compound & case & method & remark & result \\
\hline
(0001)-oriented α-quartz (SiO$_{2}$) with 9.7 × 10¹⁴ geminal surface hydroxyls per cm² & etch step (*O)2SiCl2 + HCl(g) + H2O(g) → (*O)SiCl3 + *OH + H2O(g) (HCl breaking the Si-O back bond, with H2O as the proton's relay), 1.44 nm² surface cell & transition-state theory on HSE06-D3(BJ)//r2SCAN+rVV10 with a CCSD(T) cluster correction & r2SCAN+rVV10 missed its lab check on barriers; a lower path may exist; a proton is already shared or passed in the adsorbed state & log10 k (k in s⁻¹, reaction from the adsorbed state, 25 °C) -26.9; log10 k (k in s⁻¹, reaction from the adsorbed state, 250 °C) -10.6; log10 k (k in s⁻¹, reaction from the adsorbed state, 600 °C) -1.9 \\
WSe2 & recoiling Se atom, 2H polytype, bonded to 3 W, 150-atom cell at 0 K, at r2SCAN+rVV10's lattice, kicked about 3° off [10-10], 65° from pointing at a bonded neighbour, on a line that passes 1.5 Å from the W atom 3.9 Å ahead, one trajectory after a recoil of 51.4 eV & r²SCAN & not checked against measurements & stored defect energy after relaxation 7.64 eV \\